DFT results

Compound & Symmetry & Theory & Mean atomic volume [A^3/atom] \\
\hline
NaRuO3 & Pnna & r2SCAN & 11.7 \\
FeP2O7 & P21 & r²SCAN+U & 13.6 \\